Relaxed structures from a DFT study of these cases:
- an N vacancy with added 2 H near the interface of Al2O3 on GaN(0001)
- an N vacancy near the interface of Al2O3 on GaN(0001)

They can include metastable forms and reference structures, such as a clean host or a free molecule. Learned potentials proposed many of the starting structures, and made any amorphous part.

A periodic cell (Al52Ga75H6N74O79, charge -2, net moment 1 μB), relaxed in r2SCAN:
286
Lattice="11.4785 0 0 -0.4415 11.47 0 -0.3313 -0.3754 23.6772" pbc="T T T"
N 2.521 3.999 0.05
N 7.851 5.486 0.031
N 0.787 10.079 0.03
N 8.732 2.447 0.106
N 10.943 4.775 0.106
N 6.953 8.546 0.145
N 6.529 0.164 0.221
N 0.327 1.679 0.177
N 4.74 6.255 0.166
N 1.675 7.055 0.241
N 3.897 9.356 0.176
N 10.03 7.826 0.296
N 9.142 10.885 0.276
Ga 5.146 1.474 0.665
Ga 2.15 2.191 0.685
Ga 7.344 3.729 0.673
Ga 4.3 4.457 0.741
Ga 2.536 10.618 0.737
Ga 8.289 0.725 0.849
Ga 10.468 3.002 0.762
Ga 1.217 5.231 0.782
Ga 9.568 5.993 0.797
Ga 6.547 6.741 0.77
Ga 3.472 7.565 0.812
Ga 0.332 8.348 0.828
Ga 5.658 9.82 0.82
Ga 10.958 11.328 0.79
Ga 8.672 9.079 0.885
N 5.175 1.437 2.651
N 2.103 2.197 2.653
N 10.492 2.965 2.707
N 7.385 3.724 2.665
N 4.298 4.483 2.696
N 1.219 5.255 2.721
N 9.601 6.008 2.741
N 6.524 6.781 2.722
N 3.43 7.557 2.741
N 2.531 10.616 2.695
N 10.946 11.367 2.727
N 8.277 0.688 2.77
N 0.345 8.324 2.755
N 8.713 9.086 2.801
N 5.641 9.85 2.751
Ga 3.42 0.93 3.337
Ga 5.628 3.212 3.332
Ga 6.496 0.18 3.367
Ga 0.346 1.692 3.352
Ga 8.717 2.482 3.369
Ga 2.54 3.97 3.354
Ga 10.933 4.744 3.38
Ga 7.831 5.493 3.364
Ga 4.754 6.265 3.355
Ga 1.665 7.036 3.385
Ga 10.051 7.796 3.391
Ga 6.947 8.562 3.407
Ga 3.86 9.351 3.367
Ga 0.787 10.103 3.402
Ga 9.171 10.878 3.395
N 6.507 0.179 5.309
N 3.412 0.93 5.288
N 0.337 1.687 5.301
N 8.727 2.469 5.316
N 5.632 3.223 5.285
N 2.535 3.976 5.3
N 10.929 4.744 5.32
N 7.837 5.511 5.308
N 4.753 6.282 5.295
N 1.658 7.034 5.314
N 10.056 7.799 5.33
N 6.959 8.581 5.34
N 3.858 9.352 5.304
N 0.775 10.094 5.336
N 9.176 10.874 5.332
Ga 5.171 1.448 5.945
Ga 4.302 4.501 5.938
Ga 11.383 -0.092 5.99
Ga 8.284 0.678 5.957
Ga 2.093 2.198 5.973
Ga 10.501 2.96 5.977
Ga 7.393 3.735 5.962
Ga 1.216 5.258 5.984
Ga 9.602 6.018 5.973
Ga 6.517 6.79 5.962
Ga 3.42 7.558 5.955
Ga 0.346 8.3 6.005
Ga 8.742 9.083 5.979
Ga 5.622 9.86 5.961
Ga 2.537 10.618 5.975
N -0.088 -0.101 7.93
N 8.293 0.671 7.897
N 5.157 1.46 7.882
N 2.083 2.191 7.921
N 10.502 2.943 7.924
N 7.394 3.74 7.907
N 4.299 4.522 7.875
N 1.198 5.24 7.909
N 9.594 6.017 7.911
N 6.536 6.814 7.897
N 3.427 7.57 7.872
N 0.346 8.288 7.934
N 8.761 9.088 7.918
N 5.627 9.882 7.895
N 2.527 10.616 7.91
Ga 6.506 0.213 8.52
Ga 8.726 2.455 8.544
Ga 5.606 3.244 8.523
Ga 2.539 3.987 8.546
Ga 4.75 6.324 8.52
Ga 6.975 8.618 8.52
Ga 3.404 0.918 8.578
Ga 0.333 1.661 8.622
Ga 10.907 4.746 8.581
Ga 7.836 5.531 8.577
Ga 10.071 7.783 8.601
Ga 3.85 9.336 8.551
Ga 0.776 10.06 8.605
Ga 9.188 10.875 8.583
Ga 1.681 7.016 8.743
N 6.501 0.299 10.446
N 4.807 6.362 10.436
N 3.376 0.919 10.526
N 8.72 2.463 10.475
N 5.588 3.272 10.455
N 2.553 3.994 10.485
N 10.849 4.727 10.525
N 7.807 5.537 10.54
N 10.039 7.76 10.548
N 6.989 8.694 10.451
N 3.888 9.399 10.478
N 0.764 10.014 10.537
N 9.203 10.893 10.53
N 0.321 1.63 10.613
Ga 1.236 5.424 11.007
Ga 5.637 9.986 10.994
Ga 5.126 1.511 11.126
Ga 10.466 2.943 11.129
Ga 7.365 3.725 11.058
Ga 4.312 4.611 11.074
Ga 6.525 6.899 11.091
Ga 8.777 9.114 11.117
Ga 8.275 0.687 11.17
Ga 2.096 2.233 11.157
Ga 3.476 7.604 11.248
Ga 2.504 10.569 11.192
Ga 9.558 6.005 11.266
Ga 0.413 8.101 11.255
Ga -0.508 11.251 11.286
H 2.638 6.177 11.833
H 2.004 8.208 11.797
H 8.295 0.628 12.705
O 0.866 4.895 12.806
O 5.422 10.25 12.824
O 7.296 3.313 12.878
O 4.807 4.742 12.935
O 6.672 7.452 12.859
O 4.844 1.751 12.971
O 1.848 2.379 13.021
O 4.2 7.64 13.022
O 9.051 8.99 12.965
O 10.362 2.901 13.096
O -0.257 10.708 13.111
O 2.548 10.839 13.076
O 9.054 6.085 13.154
O 0.07 7.789 13.267
Al 5.595 3.23 13.745
Al 8.215 7.635 13.7
Al 5.454 8.695 13.702
Al 0.492 3.465 13.75
Al 8.71 2.874 13.899
Al 4.09 6.11 13.864
Al 0.794 6.299 13.862
Al 4.168 11.156 13.88
Al 10.584 9.194 14.066
Al 1.141 11.062 14.319
Al 2.824 2.341 14.511
O 2.428 6.162 14.571
O 8.668 1.313 14.797
O -0.279 5.258 14.913
Al 9.392 5.7 14.928
O 6.88 8.566 14.931
O 4.377 9.569 14.922
O 4.131 3.464 14.98
O 5.582 0.535 15.086
O 9.524 7.592 15.138
O 0.462 0.725 15.242
O 3.115 0.699 15.191
O 6.663 2.977 15.242
O 8.948 4.015 15.187
O 0.694 9.546 15.231
O 1.362 3.096 15.321
O 9.42 10.233 15.268
Al 10.178 0.49 15.396
O 4.788 6.485 15.473
Al 7.066 1.198 15.652
O 7.505 5.942 15.735
Al 7.925 9.616 15.982
Al 6.364 7.233 16.154
Al 7.449 4.22 16.302
Al 2.763 6.557 16.278
Al 4.539 0.893 16.528
Al 0.654 2.026 16.648
Al 4.152 9.283 16.599
O 7.237 11.08 16.602
Al 4.336 3.989 16.677
Al 0.015 5.241 16.669
O 0.943 6.742 16.722
O 2.759 8.265 16.737
O 10.348 1.566 16.809
Al 0.989 8.753 16.803
O 9.838 5.852 17.034
Al 9.538 7.606 17.022
O 7.94 8.304 17.168
O 6.193 1.489 17.275
O 3.824 2.391 17.297
O 5.911 4.489 17.391
O 3.159 5.186 17.382
O 5.351 8.15 17.37
O 10.758 8.81 17.433
O 0.179 3.699 17.523
O 4.021 10.812 17.496
O 8.516 3.845 17.784
Al 9.508 2.451 18.04
Al 7.136 0.352 18.116
O 1.532 1.397 18.118
O 1.542 9.75 18.428
Al 9.071 5.369 18.727
O 8.509 1.159 18.768
Al 3.303 2.31 18.979
Al 1.559 -0.086 19.122
O 9.655 7.205 19.092
Al 5.054 7.689 19.052
Al 10.291 9.297 19.08
Al 5.876 4.623 19.2
O -0.616 11.021 19.238
Al 2.898 5.332 19.311
O 5.924 10.77 19.291
Al 0.326 3.485 19.373
O 2.159 3.665 19.409
O 4.624 6.011 19.372
O 1.616 6.631 19.436
O 8.711 10.115 19.39
Al 4.106 10.642 19.381
O 10.574 2.209 19.461
O 10.687 4.947 19.53
O 3.739 8.809 19.47
O 3.391 0.577 19.598
Al 1.924 8.436 19.648
Al 9.894 0.494 19.678
O 4.82 3.244 19.692
O 7.521 5.192 19.716
Al 7.139 9.637 19.848
Al -0.231 6.674 19.872
O 6.486 8.062 19.943
O 0.092 8.508 20.107
O 1.571 -0.318 21.109
O 6.73 2.063 21.345
O 0.525 3.596 21.313
O 3.028 5.158 21.288
O 3.973 10.617 21.338
O 9.344 0.63 21.409
O 3.397 2.267 21.545
O 5.787 4.767 21.528
O 2.027 8.617 21.476
Al 5.235 2.921 21.552
O 8.948 3.842 21.578
Al 7.587 5.12 21.649
O 10.788 6.323 21.605
O 7.243 9.736 21.625
Al 3.141 0.441 21.663
O 8.011 6.907 21.734
O 4.823 7.627 21.747
Al 2.234 3.642 21.823
O 10.018 9.258 21.768
Al 0.465 9.572 21.762
Al 8.344 2.122 21.901
Al 10.599 4.509 21.892
Al 6.62 8.055 21.889
Al 4.46 5.887 21.986
Al 3.654 8.988 21.996
Al 8.756 10.471 22.134
Al 9.611 7.525 22.151
H -0.029 1.286 22.833
H 6.232 -0.24 22.878
H 1.342 6.711 22.898
N 3.078 0.501 23.638
N 5.252 2.854 23.638

A periodic cell (Al52Ga75H6N74O79, charge -3), relaxed in r2SCAN:
286
Lattice="11.4785 0 0 -0.4415 11.47 0 -0.3313 -0.3754 23.6772" pbc="T T T"
N 7.864 5.486 0.029
N 0.792 10.082 0.018
N 8.743 2.449 0.097
N 2.527 3.996 0.074
N 10.955 4.777 0.098
N 6.966 8.547 0.135
N 6.542 0.169 0.215
N 0.337 1.681 0.175
N 4.751 6.256 0.151
N 1.688 7.056 0.231
N 3.912 9.362 0.179
N 10.045 7.825 0.271
N 9.152 10.881 0.264
Ga 5.158 1.476 0.672
Ga 2.159 2.186 0.699
Ga 7.356 3.728 0.673
Ga 4.313 4.461 0.745
Ga 2.543 10.62 0.735
Ga 8.303 0.726 0.844
Ga 10.477 3.006 0.761
Ga 1.223 5.237 0.788
Ga 9.582 5.996 0.792
Ga 6.557 6.742 0.764
Ga 3.485 7.567 0.805
Ga 0.342 8.35 0.818
Ga 5.676 9.824 0.817
Ga 10.964 11.331 0.786
Ga 8.688 9.075 0.876
N 5.184 1.443 2.651
N 2.111 2.202 2.659
N 10.501 2.973 2.705
N 7.394 3.727 2.662
N 4.308 4.486 2.694
N 1.228 5.263 2.72
N 9.614 6.014 2.733
N 6.537 6.787 2.712
N 3.443 7.563 2.731
N 0.355 8.33 2.743
N 5.657 9.859 2.743
N 2.538 10.625 2.687
N 10.952 11.374 2.722
N 8.288 0.694 2.763
N 8.727 9.09 2.79
Ga 3.43 0.937 3.345
Ga 5.638 3.217 3.339
Ga 4.768 6.269 3.35
Ga 6.508 0.188 3.37
Ga 0.353 1.698 3.359
Ga 8.726 2.486 3.375
Ga 2.548 3.979 3.361
Ga 10.945 4.751 3.388
Ga 7.844 5.498 3.363
Ga 1.675 7.044 3.384
Ga 10.064 7.801 3.392
Ga 6.96 8.569 3.403
Ga 3.873 9.362 3.357
Ga 0.795 10.109 3.399
Ga 9.178 10.883 3.397
N 6.516 0.193 5.306
N 3.421 0.946 5.289
N 0.344 1.698 5.301
N 8.734 2.476 5.319
N 5.639 3.229 5.287
N 2.538 3.99 5.301
N 10.944 4.754 5.322
N 7.851 5.517 5.301
N 4.77 6.284 5.279
N 1.673 7.046 5.305
N 10.068 7.807 5.325
N 6.969 8.593 5.33
N 3.873 9.375 5.284
N 0.783 10.104 5.326
N 9.179 10.885 5.33
Ga 4.306 4.509 5.942
Ga 3.443 7.576 5.933
Ga 11.39 -0.085 5.991
Ga 8.285 0.686 5.975
Ga 5.18 1.456 5.962
Ga 2.1 2.214 5.985
Ga 10.508 2.974 5.986
Ga 7.398 3.744 5.969
Ga 1.228 5.281 6.01
Ga 9.615 6.026 5.981
Ga 6.531 6.8 5.956
Ga 0.362 8.307 6.013
Ga 8.752 9.09 5.982
Ga 5.635 9.875 5.965
Ga 2.545 10.63 5.971
N 3.484 7.604 7.82
N -0.088 -0.091 7.922
N 8.281 0.682 7.915
N 5.162 1.47 7.897
N 2.086 2.21 7.928
N 10.502 2.959 7.926
N 7.39 3.749 7.909
N 4.295 4.529 7.871
N 1.209 5.277 7.931
N 9.608 6.021 7.911
N 6.56 6.826 7.88
N 0.364 8.296 7.927
N 8.769 9.098 7.913
N 5.649 9.909 7.893
N 2.534 10.635 7.896
Ga 5.599 3.259 8.539
Ga 4.767 6.337 8.497
Ga 6.982 8.63 8.525
Ga 3.87 9.361 8.539
Ga 6.495 0.225 8.578
Ga 3.404 0.929 8.588
Ga 0.33 1.671 8.617
Ga 8.725 2.468 8.553
Ga 2.529 4.017 8.575
Ga 10.927 4.762 8.606
Ga 7.846 5.543 8.576
Ga 10.092 7.792 8.601
Ga 0.785 10.063 8.606
Ga 9.188 10.884 8.582
Ga 1.766 7.074 8.805
N 4.824 6.36 10.394
N 6.985 8.701 10.45
N 6.454 0.307 10.527
N 3.358 0.929 10.534
N 8.688 2.458 10.482
N 5.562 3.29 10.468
N 2.513 4.017 10.512
N 10.817 4.697 10.546
N 7.8 5.536 10.527
N 10.011 7.761 10.533
N 3.899 9.436 10.45
N 0.767 10.006 10.518
N 9.19 10.905 10.524
N 0.299 1.63 10.595
Ga 2.068 2.241 11.135
Ga 10.44 2.924 11.133
Ga 7.345 3.738 11.051
Ga 4.277 4.65 11.08
Ga 1.155 5.448 11.135
Ga 6.512 6.898 11.083
Ga 3.391 7.594 11.088
Ga 8.779 9.117 11.096
Ga 5.626 9.954 11.055
Ga 8.256 0.685 11.181
Ga 5.062 1.562 11.19
Ga 2.496 10.553 11.178
Ga -0.498 11.237 11.247
Ga 9.545 6.007 11.252
Ga 0.433 7.925 11.279
H 2.613 6.168 11.849
H 1.979 8.238 11.813
H 8.299 0.637 12.716
O 6.705 7.408 12.847
O 7.28 3.357 12.886
O 0.917 4.769 12.928
O 4.778 4.845 12.924
O 4.117 7.654 12.874
O 9.103 9.017 12.942
O 5.457 10.065 12.898
O 4.625 2.067 13.005
O 1.82 2.227 13.012
O 10.345 2.852 13.099
O 9.055 6.103 13.138
O -0.208 10.739 13.074
O 2.604 10.85 13.081
O 0.1 7.816 13.456
Al 8.244 7.681 13.675
Al 0.522 3.286 13.768
Al 5.592 3.4 13.758
Al 4.001 6.194 13.829
Al 5.43 8.425 13.788
Al 8.695 2.868 13.891
Al 0.76 6.249 13.89
Al 4.199 10.834 13.917
Al 10.636 9.263 14.022
Al 3.03 2.349 14.334
Al 1.164 11.223 14.264
O 2.398 6.21 14.699
O 8.628 1.309 14.788
O -0.372 5.318 14.95
Al 9.316 5.704 14.903
O 6.974 8.603 14.896
O 5.501 0.487 14.98
O 4.147 3.601 15.007
O 4.319 9.414 14.981
O 0.376 0.863 15.083
O 5.064 6.819 15.094
O 3.027 0.765 15.231
O 6.64 2.963 15.24
O 8.952 3.986 15.2
O 9.469 7.571 15.168
O 9.472 10.229 15.245
O 1.422 3.118 15.335
O 0.754 9.782 15.288
Al 10.14 0.495 15.357
Al 6.993 1.158 15.582
O 7.504 5.891 15.752
Al 7.98 9.614 15.958
Al 6.468 7.282 16.121
Al 7.454 4.18 16.325
Al 4.464 0.833 16.477
Al 2.409 6.462 16.452
O 7.234 11.064 16.547
Al 0.67 1.973 16.581
Al 4.063 9.129 16.642
Al 4.334 3.959 16.714
Al -0.187 5.064 16.673
O 2.567 8.2 16.82
O 10.364 1.379 16.859
Al 0.988 9.137 16.88
Al 9.567 7.591 17.015
O 9.716 5.822 17.092
O 0.804 6.391 17.064
O 6.126 1.405 17.205
O 7.951 8.306 17.171
O 3.821 2.364 17.296
O 5.912 4.467 17.408
O 3.253 5.225 17.417
O 5.313 8.038 17.364
O 10.79 8.827 17.439
O 3.959 10.733 17.449
O -0.048 3.52 17.517
O 8.505 3.775 17.809
Al 9.599 2.432 18.009
Al 7.147 0.345 18.06
O 1.512 1.38 18.109
O 1.572 9.849 18.485
O 8.5 1.161 18.74
Al 9.052 5.326 18.736
Al 3.298 2.308 18.965
O 9.696 7.251 19.114
Al 5.064 7.655 19.063
Al 10.258 9.237 19.121
Al 1.52 -0.033 19.197
Al 5.883 4.608 19.21
O 5.904 10.77 19.238
O 2.13 3.667 19.337
Al 2.919 5.314 19.345
Al 4.085 10.64 19.333
O -0.632 10.977 19.296
Al 0.309 3.437 19.38
O 4.646 5.992 19.449
O 3.749 8.799 19.436
O 8.684 10.105 19.367
O 10.569 2.16 19.515
O 10.699 4.931 19.514
O 1.69 6.636 19.529
O 3.395 0.593 19.602
Al 9.86 0.464 19.659
O 4.804 3.245 19.697
O 7.523 5.188 19.725
Al 1.949 8.439 19.658
Al -0.178 6.656 19.828
Al 7.11 9.653 19.836
O 6.493 8.063 19.939
O 0.137 8.505 20.098
O 1.572 -0.279 21.132
O 6.731 2.069 21.344
O 0.543 3.584 21.313
O 3.044 5.108 21.302
O 3.985 10.619 21.319
O 9.317 0.612 21.399
O 5.804 4.753 21.54
O 2.05 8.66 21.48
O 3.397 2.268 21.556
Al 5.236 2.922 21.56
O 8.96 3.841 21.575
O 10.812 6.313 21.577
O 7.23 9.742 21.615
Al 3.163 0.445 21.666
Al 7.598 5.114 21.66
O 8.02 6.903 21.726
O 4.828 7.631 21.742
O 10.018 9.251 21.73
Al 0.474 9.584 21.75
Al 8.35 2.117 21.888
Al 2.236 3.625 21.869
Al 10.614 4.508 21.883
Al 6.63 8.054 21.88
Al 4.473 5.882 21.965
Al 3.675 9.002 22.005
Al 9.632 7.513 22.121
Al 8.753 10.461 22.123
H -0.013 1.289 22.831
H 6.242 -0.23 22.872
H 1.349 6.706 22.888
N 3.092 0.502 23.64
N 5.26 2.855 23.64

A periodic cell (Al52Ga75H6N74O79, charge -3), relaxed in r2SCAN:
286
Lattice="11.4785 0 0 -0.4415 11.47 0 -0.3313 -0.3754 23.6772" pbc="T T T"
N 7.856 5.483 0.028
N 0.789 10.081 0.017
N 8.736 2.444 0.091
N 2.523 3.993 0.08
N 10.95 4.776 0.088
N 4.747 6.252 0.141
N 6.96 8.543 0.135
N 6.534 0.163 0.215
N 0.332 1.679 0.165
N 1.683 7.054 0.227
N 3.908 9.357 0.177
N 10.041 7.822 0.266
N 9.145 10.877 0.26
Ga 5.153 1.473 0.671
Ga 2.154 2.18 0.692
Ga 10.47 3.003 0.747
Ga 7.351 3.724 0.669
Ga 4.311 4.463 0.743
Ga 2.541 10.614 0.733
Ga 8.295 0.722 0.837
Ga 1.215 5.235 0.781
Ga 9.575 5.994 0.781
Ga 6.548 6.739 0.762
Ga 3.482 7.561 0.798
Ga 0.337 8.349 0.811
Ga 5.668 9.819 0.819
Ga 10.958 11.329 0.776
Ga 8.682 9.071 0.868
N 5.179 1.444 2.652
N 2.104 2.198 2.651
N 10.489 2.97 2.692
N 7.386 3.728 2.66
N 4.303 4.492 2.696
N 1.217 5.26 2.715
N 9.599 6.014 2.724
N 6.519 6.787 2.715
N 3.432 7.56 2.728
N 0.345 8.331 2.738
N 5.643 9.856 2.747
N 2.537 10.621 2.689
N 10.942 11.376 2.712
N 8.276 0.693 2.758
N 8.712 9.09 2.784
Ga 3.425 0.936 3.338
Ga 0.343 1.701 3.345
Ga 5.63 3.219 3.338
Ga 2.543 3.976 3.347
Ga 6.498 0.186 3.37
Ga 8.716 2.486 3.367
Ga 10.929 4.75 3.369
Ga 7.83 5.501 3.359
Ga 4.752 6.275 3.363
Ga 1.666 7.043 3.375
Ga 10.049 7.801 3.376
Ga 6.947 8.568 3.403
Ga 3.862 9.351 3.368
Ga 0.787 10.114 3.384
Ga 9.167 10.885 3.385
N 6.501 0.19 5.309
N 3.418 0.948 5.283
N 0.334 1.706 5.287
N 8.72 2.478 5.313
N 5.629 3.237 5.288
N 2.536 3.985 5.286
N 10.918 4.753 5.301
N 7.829 5.526 5.3
N 4.741 6.3 5.303
N 1.65 7.043 5.299
N 10.045 7.812 5.307
N 6.95 8.594 5.332
N 3.858 9.354 5.303
N 0.776 10.119 5.31
N 9.164 10.891 5.318
Ga 4.296 4.515 5.947
Ga 11.374 -0.073 5.969
Ga 8.272 0.689 5.971
Ga 5.174 1.462 5.96
Ga 2.091 2.212 5.971
Ga 10.493 2.975 5.976
Ga 7.39 3.751 5.966
Ga 1.208 5.261 5.967
Ga 9.599 6.031 5.966
Ga 6.509 6.805 5.967
Ga 3.398 7.569 5.981
Ga 0.337 8.322 5.971
Ga 8.734 9.098 5.969
Ga 5.618 9.874 5.975
Ga 2.542 10.635 5.961
N -0.106 -0.066 7.899
N 8.267 0.687 7.914
N 5.165 1.484 7.897
N 2.081 2.204 7.914
N 10.488 2.962 7.917
N 7.389 3.765 7.905
N 4.289 4.541 7.879
N 1.188 5.229 7.879
N 9.596 6.033 7.897
N 6.519 6.837 7.896
N 3.377 7.585 7.899
N 0.33 8.341 7.874
N 8.745 9.115 7.897
N 5.62 9.902 7.908
N 2.545 10.649 7.884
Ga 8.714 2.476 8.549
Ga 5.604 3.274 8.539
Ga 4.724 6.352 8.537
Ga 6.973 8.638 8.535
Ga 0.783 10.112 8.544
Ga 6.484 0.227 8.584
Ga 3.41 0.943 8.582
Ga 0.325 1.687 8.613
Ga 2.529 4.001 8.56
Ga 10.909 4.762 8.591
Ga 7.834 5.563 8.575
Ga 10.074 7.815 8.571
Ga 3.842 9.355 8.568
Ga 9.18 10.894 8.575
Ga 1.601 7.012 8.749
N 4.741 6.428 10.438
N 6.467 0.319 10.536
N 3.405 0.957 10.527
N 8.699 2.479 10.478
N 5.598 3.327 10.466
N 2.572 3.947 10.499
N 10.841 4.715 10.537
N 7.817 5.585 10.527
N 10.125 7.804 10.485
N 7.023 8.71 10.46
N 3.911 9.454 10.483
N 0.82 10.148 10.457
N 9.205 10.918 10.52
N 0.309 1.663 10.595
Ga 0.769 8.16 10.995
Ga 10.444 2.949 11.139
Ga 7.378 3.78 11.055
Ga 4.301 4.668 11.081
Ga 1.209 5.281 11.112
Ga 6.487 6.92 11.089
Ga 8.851 9.108 11.086
Ga 5.659 9.959 11.066
Ga 8.272 0.701 11.176
Ga 5.095 1.603 11.2
Ga 2.091 2.213 11.159
Ga 9.602 6.078 11.235
Ga 2.545 10.629 11.179
Ga -0.493 11.281 11.243
Ga 3.292 7.706 11.259
H 2.53 6.213 11.723
H 0.495 6.747 11.826
H 8.321 0.658 12.713
O 7.298 3.382 12.887
O 0.99 4.731 12.949
O 4.794 4.866 12.921
O 6.715 7.409 12.857
O 9.182 8.988 12.934
O 5.471 10.031 12.905
O 4.646 2.113 13.003
O 1.836 2.2 13.039
O 4.077 7.636 12.957
O 10.344 2.876 13.086
O 9.097 6.111 13.117
O -0.155 10.761 13.054
O 2.639 10.896 13.081
Al 8.274 7.683 13.677
Al 0.519 3.265 13.813
Al 5.619 3.425 13.763
Al 5.443 8.399 13.826
Al 8.704 2.864 13.888
Al 0.784 6.239 13.924
Al 4.028 6.159 13.908
O 0.228 7.864 13.899
Al 4.222 10.807 13.918
Al 10.708 9.3 14.021
Al 1.629 -0.116 14.247
Al 3.042 2.421 14.364
O 2.43 6.14 14.743
O 8.633 1.307 14.789
O -0.368 5.241 14.934
Al 9.319 5.684 14.897
O 6.995 8.611 14.901
O 5.495 0.482 14.972
O 0.316 1.021 14.97
O 4.18 3.667 15.015
O 4.328 9.407 14.996
O 5.111 6.834 15.108
O 3.017 0.843 15.245
O 6.644 2.948 15.242
O 8.949 3.969 15.205
O 9.396 7.514 15.192
O 9.51 10.223 15.23
Al 10.142 0.497 15.352
O 1.475 3.157 15.371
O 0.815 10.032 15.383
Al 6.994 1.145 15.578
O 7.488 5.858 15.779
Al 8.017 9.603 15.957
Al 6.509 7.289 16.148
Al 7.457 4.156 16.343
Al 4.461 0.833 16.475
Al 2.381 6.438 16.484
O 7.26 11.056 16.535
Al 0.688 1.969 16.575
Al 4.352 3.972 16.736
Al -0.198 5.007 16.661
Al 4.047 9.111 16.651
O 2.534 8.188 16.813
O 10.402 1.286 16.897
Al 1.004 9.207 16.87
Al 9.575 7.556 17.023
O 9.717 5.782 17.09
O 0.803 6.287 17.128
O 6.131 1.381 17.2
O 7.961 8.305 17.186
O 3.84 2.372 17.294
O 5.927 4.445 17.438
O 3.282 5.236 17.446
O 5.311 8.032 17.373
O 10.814 8.803 17.411
O 3.948 10.727 17.443
O -0.089 3.465 17.514
O 8.517 3.731 17.814
Al 9.632 2.397 18
Al 7.16 0.327 18.052
O 1.536 1.375 18.102
O 1.585 9.852 18.503
O 8.508 1.142 18.74
Al 9.057 5.284 18.729
Al 3.291 2.301 18.953
O 9.71 7.237 19.085
Al 5.064 7.645 19.07
Al 10.273 9.225 19.093
Al 1.526 -0.033 19.202
Al 5.885 4.598 19.234
O 5.91 10.75 19.225
O 2.121 3.661 19.328
Al 4.086 10.634 19.326
O -0.623 10.963 19.287
Al 0.308 3.418 19.389
Al 2.922 5.305 19.352
O 3.75 8.792 19.437
O 8.697 10.086 19.366
O 10.581 2.134 19.528
O 10.7 4.907 19.522
O 4.652 5.986 19.481
O 1.702 6.633 19.546
O 3.401 0.593 19.607
Al 9.865 0.443 19.657
O 4.792 3.239 19.706
O 7.534 5.172 19.727
Al 1.948 8.434 19.659
Al -0.169 6.642 19.806
Al 7.119 9.635 19.825
O 6.498 8.047 19.94
O 0.135 8.496 20.091
O 1.569 -0.277 21.134
O 6.723 2.057 21.344
O 0.544 3.571 21.319
O 3.042 5.093 21.306
O 3.988 10.615 21.319
O 9.314 0.601 21.397
O 5.809 4.743 21.535
O 2.046 8.663 21.48
O 3.394 2.261 21.568
Al 5.229 2.912 21.56
O 8.958 3.83 21.575
O 10.811 6.308 21.564
O 7.231 9.733 21.607
Al 3.165 0.44 21.663
Al 7.602 5.108 21.658
O 8.022 6.897 21.726
O 4.827 7.63 21.743
O 10.022 9.247 21.735
Al 0.47 9.583 21.744
Al 8.346 2.106 21.879
Al 2.235 3.616 21.876
Al 10.613 4.503 21.868
Al 4.475 5.877 21.949
Al 6.63 8.048 21.877
Al 3.673 8.999 22.002
Al 9.636 7.508 22.113
Al 8.751 10.452 22.119
H -0.015 1.287 22.821
H 6.232 -0.239 22.871
H 1.345 6.704 22.884
N 3.09 0.496 23.641
N 5.255 2.852 23.641
